Calculated properties

compound	space group	system	theory	remark	substitution energy [eV]
Ga₂AlAs₃	P3m1	Bi atom occupying an As lattice site (BiAs) (next to 4 Ga), 1 out of 12	PBE	-	1.21
Mn₂TiSnO₆	R3	Sc atom occupying a Ti lattice site (ScTi), 1 out of 4	PBE	-	-0.42
Sn₃SiGe₄	P4̄3m	Sb atom occupying a Sn lattice site (SbSn), 1 out of 12	PBE	doubtful: it includes the strain energy of another functional's geometry	0.50
Co3NiSi8	Pm-3m	As substituting for Si, 1 in 16	rSCAN	doubtful: it includes the strain energy of another functional's geometry	0.81
CdBe₃S₃Se	P3m1	As atom occupying a S lattice site (AsS) (site 1 of 3), 1 out of 12	SevenNet-0 (machine-learned potential)	-	1.92
GeSi2C2Sn	P3m1	Bi substituting for Si (next to 4 C), 1 in 8	PET-OMat-S (machine-learned potential)	-	2.03
NaAlSi	Cmme	As substituting for Si, under -1% of biaxial strain in the (110) plane, 1 in 8	PBE	-	-0.87
HfNbC₂	P3m1	Si atom occupying a C lattice site (SiC), 1 out of 18	r2SCAN	-	1.86
TaGeSi	P3₂12	vanadium atom occupying a Ta lattice site, 1 out of 9	PET-MAD-S 1.6 (machine-learned potential)	-	0.25
PdPtTe₂	R3m	Bi atom occupying a Te lattice site (BiTe) (next to 3 Pd), 1 out of 14	SevenNet-0 (machine-learned potential)	doubtful: it includes the strain energy of another functional's geometry	0.22
LaY₂N₃	P3̄m1	C atom occupying a N lattice site (CN) (next to 3 La and 3 Y), 1 out of 12	WC	doubtful: it includes the strain energy of another functional's geometry	4.50
InGaSe2	P-6m2	Cd substituting for Ga, 1 in 8	PBE+D3(BJ)	-	0.76